Calculated properties

Within r2SCAN, tetragonal NbSrO2N in P4_2/mcm, #132 is found to have an effective hole mass parallel to the ab plane of 0.29 m₀ and an effective mass of holes in the c direction of 4.8 m₀.

CaMn5Cl12 in C2/m was studied in r2SCAN+U+rVV10, where its hole eff. mass (b direction) equals 3.2 m₀ and its a-axis hole effective mass equals 3.2 m₀.

stannite InZn2CuS4 was studied in r2SCAN, where its effective hole mass parallel to the ab plane equals 0.99 m₀ and its effective mass of holes in the c direction equals 1.3 m₀.

Cs2PtICl3 in Amm2 was studied in r2SCAN+rVV10, where its a-axis hole effective mass equals 1.8 m₀, its effective mass of holes in the c direction equals 20 m₀ and its hole eff. mass (b direction) equals 37 m₀.